We ran PBEsol on Si: silicon with 3 Si added, structure 0ebe07 and found that its energy relative to the starting structure is 0.07 eV.